| Formula | Case | Functional | Remark | Lattice thermal conductivity κ_L (300 K, 1e17 defects/cm³) [W/(m·K)] | Lattice thermal conductivity κ_L (300 K, 1e18 defects/cm³) [W/(m·K)] | κ_L at 300 K with 1 × 10¹⁹ defects/cm³ [W/(m·K)] | Lattice thermal conductivity at 300 K for a defect concentration of 1 × 10²⁰ cm⁻³ [W/(m·K)] |
|---|---|---|---|---|---|---|---|
| zinc-blende SiC | Pt substituting for C, charge +1, 1 unpaired electron, no free-carrier scattering | r2SCAN + T-matrix and Boltzmann transport | this method missed its lab check on dopants that give free carriers; the defect's scattering is probably a little low; leaves out scattering by the defect's spin or reorientation | 501 | 476 | 365 | 154 |